DFT results

Zn2EuP2 (#164) by LDA -> formation energy -0.78 eV/atom
ZrLa2S5 (#62), structure from r2SCAN relaxation by G0W0 from r2SCAN -> computed least direct gap 2.26 eV